Computed values

Cu3Ni2S12 (P2/m, No. 10) was studied in r2SCAN+rVV10, where its mass per unit volume equals 4.14 g/cm^3, its decomposition energy ΔE_d (compound minus competing phases) equals 28 meV/atom, its E_coh equals 3.73 eV per atom and its density of states at the Fermi level equals 0.38 per eV per atom.

CsAgF3 (Pm-3m, No. 221) was studied in r²SCAN, where its mass per unit volume equals 5.73 g/cm^3, its decomposition energy ΔE_d (compound minus competing phases) equals 10 meV/atom, its E_coh equals 3.31 eV per atom and its density of states at the Fermi level equals 0.29 per eV per atom.

Within GGA-PBE, Ti3Pt3Al2 (P63/mcm) is found to have a mass per unit volume of 10.11 g/cm^3, a decomposition energy ΔE_d (compound minus competing phases) of 42 meV/atom, an E_coh of 5.79 eV per atom and a density of states at the Fermi level of 0.56 per eV per atom.

NaYZnF6 (R3, No. 146) was studied in GGA-PBE, where its mass per unit volume equals 3.47 g/cm^3, its decomposition energy ΔE_d (compound minus competing phases) equals 53 meV/atom and its E_coh equals 4.65 eV per atom.